Simulation summary

Crystal; Space group; Case; Method; Remark; Result
CoSi2; -; B step (close-packed, with a triangular microfacet) on the (111) surface, fluorite structure, unreconstructed, terrace ending in a whole Si-Co-Si layer, one layer high, from the vicinal (221) surface with terraces 10.8 Å wide, third lowest-energy edge termination in PBEsol at midway chemical potentials, whose least coordinated atom is Co with 4 neighbours, with 1 fewer Si atom per period than the crystal and its terraces would have; LDA on rescaled PBEsol geometries; the same calculation in r2SCAN+rVV10 missed its lab check; "step-edge formation energy per repeat (Δμ at the centre of the window between the elemental limits) 1682 meV; formation energy per unit length of step edge (chemical potentials centered between the pure-element bounds) 450.0 meV/Å; cobalt-rich step-edge formation energy per repeat (μ_Co at its pure-element value) 1220 meV; silicon-rich step-edge formation energy per repeat (μ_Si at its pure-element value) 2144 meV"
Ti2CdC MAX phase; -; DFT-r2SCAN optimised crystal structure; r2SCAN + Boltzmann transport with a constant mean free path; "this method missed its lab check; so anisotropic that a polycrystal's value can lie far from the mean"; "apparent carrier concentration from the magnitude of the mean Hall coefficient at 295 K 1.44 ×10²² cm⁻³; Hall mobility per nm of mean free path at 295 K 3.05 cm²/(V s)"
low-cristobalite SiO2 (101) facet terminated by single silanols at 4.9/nm²; -; "O atom (in AlClHO; bonded to H and Al; accepting an H bond from O) of the adsorbed product of the step O-AlCl2* + H2O → O-AlCl(OH)* + HCl (earlier: AlCl3 monomer binds at O-H and loses Cl as HCl), at a coverage of 0.61/nm²"; r2SCAN on r2SCAN+rVV10 geometries; the product may have lower forms; "ground-state Bader charge of O -1.43 e; Bader atomic charge q(O) in the core-hole final state, hole charge counted -0.80 e; ΔN_Bader of the adsorbate (core-hole state minus ground state, overestimates charge transfer) 0.12"
xenon–lutetium neutral-atom pair in isolation; -; lowest state found, impact parameter b = 0, vs. Ecm; scalar-relativistic ωB97M-V; not checked against measurements; "r_min(E = 1 eV) 2.683 angstrom; r_min(E = 3 eV) 2.339 angstrom; r_min(E = 10 eV) 1.968 angstrom; r_min(E = 30 eV) 1.634 angstrom; r_min(E = 100 eV) 1.287 angstrom; r_min(E = 300 eV) 1.002 angstrom"
elementary step CCCHO* + O* → CCCO* + OH* on Ru(10-15); -; -; RPBE//rev-vdW-DF2; not checked against measurements; ΔE_rxn (species adsorbed separately) 0.11 eV
C; Fd-3m; Sb on C's site, neutral, 1 unpaired electron; r2SCAN + T-matrix and Boltzmann transport; "this method missed its lab check; leaves out scattering by the defect's spin or reorientation; rough, as its electronic state depends on the k-points; the force constants are rough; sensitive to a small gap between the defect's levels"; "κph (T = 300 K, n_def = 1 × 10¹⁷ cm⁻³) 2300 W/(m·K); lattice thermal conductivity (LTC) with 1 × 10^18 defects/cm^3 at T = 300 K 2090 W/(m·K); κ_lat(300 K) at a defect concentration of 1×10¹⁹ cm⁻³ 1320 W/(m·K); κL at 300 K with 1 × 10²⁰ defects/cm³ 395 W/(m·K)"
third intermediate in the aqueous cleavage of the Si-N bond of SiF3-N(SiH3)2 (a cluster model of silicon nitride) by water (helped by H3PO4); -; "3 further explicit waters, etchant at 1 mol/L, associative path; at this point: adduct"; B3LYP-D4/C-PCM; -; "Si–N distance to the leaving group 1.959 angstrom; interatomic distance between Si and O in the new bond 1.662 angstrom; bond angle between the newly attached and departing groups 87 °"
gas-phase adduct of TiF4 with SiH3N(CH3)2 preceding ligand exchange to Ti(N(CH3)2)F3 and SiH3F; -; multiplicity = 1; PBE0-D3(BJ)//ωB97X-D3(BJ); not checked against measurements; 298 K enthalpy referenced to the isolated reactants -60.1 kJ mol⁻¹
W(110) (clean surface); -; ordered monolayer of the alkyne C6H10 (R-C≡CH → RCC* + ½ H2, R = butyl); BEEF-vdW on rev-vdW-DF2 geometries; "not checked against measurements; a small difference, which magnifies errors"; "incremental reaction energy per added molecule (3.54 → 4.04 nm⁻², negative if exothermic) -2.5 eV; incremental reaction energy per added molecule (4.04 → 4.72 nm⁻², negative if exothermic) -3.2 eV"
gaseous MoCl5(NMe3)⁻; -; triplet, anion of: pentachloro(trimethylamine)molybdenum; PBE0-D3(BJ)//ωB97X-D3(BJ); the singlet is spin-contaminated, so the true gap is probably about twice this; ΔE_elec(singlet − triplet) 0.36 eV
shorted MFM stack of IrAl(110)/o-Hf0.5Zr0.5O2(001) (Pca21)/IrAl(110); -; thickness = 8 cation planes, ordered alloy configuration, misfit strain applied to the CsCl-type IrAl electrodes, abrupt interfaces and a single domain assumed, polarization w.r.t. nonpolar cubic fluorite; TASK on r2SCAN+rVV10 geometries; "the same calculation in r2SCAN+rVV10 missed its lab check; includes any change in the interface's bonding"; electron barrier with polarization pointing away from the electrode minus that with it pointing toward the electrode 0.00 eV
gaseous MoCl(OH); -; name: chloro(hydroxo)molybdenum; B2GP-PLYP-D3(BJ)//ωB97X-D3(BJ); not checked against measurements; "ionization energy without geometry relaxation 8.26 eV; adiabatic ionisation potential (AIP) 7.80 eV; AEA 1.46 eV; anion vertical electron detachment energy (VEDE) 1.95 eV"
gaseous Ru(C2H4)(CO); -; name: carbonyl(ethylene)ruthenium; ωB97M-V//ωB97X-D3(BJ); -; "Ru-centred 4d character of the orbital holding the additional electron in the structurally relaxed anion 67 %; Ru-centred 5s character of the orbital holding the additional electron in the structurally relaxed anion 25 %; C-centred 2p character of the orbital holding the additional electron in the structurally relaxed anion 6 %; √⟨r²⟩ of the excess-electron orbital at the anion's equilibrium structure 1.6 angstrom"
In-Ga-Zn oxide (amorphous, 2:3:1 metal atomic ratio); -; Ga atom (bonded to 4 O at 1.83 to 1.93 Å), quenched, defect-free, sample ID 2; HSE06 on r2SCAN geometries; "such values missed their lab check; a learned potential made the glass"; ⁷¹Ga quadrupole coupling constant (C_Q) -25.6 MHz
Cl_O in amorphous In-Ga-Zn-O (In:Ga:Zn = 1:1:2); -; where the host O had bonds of 1.90, 2.08, 2.09 and 2.25 Å to Ga, Zn, In and Zn, respectively; r²SCAN; "a learned potential made the glass; not checked against measurements; one site in one model"; "ΔE_rxn of O vacancy filling (½Cl2 reference, charge 0 → +1, EF = EC, negative when favored) -1.96 eV; ΔE_rxn of O vacancy filling (½Cl2 reference, charge +2 → +1, EF = EC, negative when favored) -1.73 eV"
Si(100)-(2×1), with one NH2 and one H on each dimer, and every NH2 on the same side of the row; -; butanethiol adsorbed, 1.18 nm² cell; transition-state theory on optB88-vdW//r2SCAN+rVV10; not checked against measurements; "Arrhenius E_des for intact molecular desorption at 250 °C 0.55 eV; base-10 logarithm of the rate constant for desorption of the intact molecule in s⁻¹ at 150 °C 10.0; base-10 logarithm of the rate constant for desorption of the intact molecule in s⁻¹ at 250 °C 11.2; base-10 logarithm of the rate constant for desorption of the intact molecule in s⁻¹ at 350 °C 12.1; base-10 logarithm of the rate constant for desorption of the intact molecule in s⁻¹ at 450 °C 12.6"
amorphous ternary oxide containing gallium and zinc in a mole ratio of 1 to 2; -; "Zn atom (bonded to 4 O; 2.36 Å from the defect) at interstitial H (charge -1; as a hydroxyl; nearest metals Zn at 2.4 Å, Ga at 2.5 Å, Zn at 2.5 Å, Zn at 2.5 Å and Ga at 3.0 Å)"; HSE06 on r2SCAN geometries; "such values missed their lab check; a learned potential made the glass; metals trap two of the electrons, and in HSE06 such forms are almost never as stable as charge +1"; electric quadrupole interaction constant C_Q(⁶⁷Zn) -30.4 MHz
gas-phase EI fragmentation pathway (SiF3)2O + e⁻ → [SiF3O]⁺ + SiF3 + 2e⁻; -; parent molecule: hexafluorodisiloxane; CCSD(T)//ωB97X-D3(BJ); not checked against measurements; Eth (thermochemical, 0 K) 19.16 eV
aluminum arsenide; -; Cl diffusing interstitially, path: the lowest for long-range travel, charge +1; r²SCAN; not checked against measurements; "activation energy for migration under hydrostatic strain, volume change -1.5% 1.296 eV; activation energy for migration under hydrostatic strain, volume change +1.5% 1.251 eV; lowest migration barrier over all orientations under -2% biaxial strain in the (001) plane 1.181 eV; lowest migration barrier over all orientations under +2% biaxial strain in the (001) plane 1.187 eV; migration energy at -1% strain under uniaxial stress along [110], most favorable orientation 1.301 eV; migration energy at +1% strain under uniaxial stress along [110], most favorable orientation 1.300 eV"
H-covered GaN(0001); -; reaction GaCH3(g) + H* → GaH(CH3)* (insertion in a surface bond) at a surface Ga atom, H on three top atoms in four, 1.05 nm² cell; RPBE//r2SCAN+rVV10; "not checked against measurements; other bonds change too"; reaction energy from separated reactants to product -1.18 eV
L12 scandium trialuminide; -; substitutional Ni on the Al site (Ni_Al); r²SCAN; not checked against measurements; "trace of the relaxation volume tensor -5.8 Å³; (dE_f/dε_∥)_min over orientations, (001) biaxial strain, tension positive 35 meV/%; largest (most positive or least negative) strain derivative of the formation energy among defect orientations, (001) biaxial tension 63 meV/%; strain derivative of the defect formation energy for uniaxial stress along [100] (tensile strain positive), minimum over defect orientations 14 meV/%; rate of change of the formation energy with uniaxial-stress tensile strain along [100], highest value over orientations 38 meV/%"
reaction MoO2Cl(OH)(g) + e⁻ → MoO2(OH)⁺(g) + Cl⁻(g) + e⁻; -; -; r2SCAN-D4//ωB97X-D3(BJ); not checked against measurements; Eth (thermochemical, 0 K) 9.74 eV
clean InN(0001)-2×2 with In adatoms; -; "reaction H2O(g) → OH* + H* (dissociative adsorption; OH goes to the In rest atom and H to the In adatom) at an adatom and the nearest rest atom (bare In and bare In), 1.30 nm² cell"; RPBE//r2SCAN+rVV10; "not checked against measurements; its electronic state is in doubt"; "adsorption energy of the reactant before it reacts (negative values mean binding) -0.45 eV; reaction energy from separated reactants to product -1.08 eV"
gas-phase dissociative ionization e⁻ + Ru(CO)2(PMe3) → Ru(CO)(PMe3)⁺ + CO + 2 e⁻; -; -; B2GP-PLYP-D3(BJ)//ωB97X-D3(BJ); not checked against measurements; Eth (thermochemical, 0 K) 8.20 eV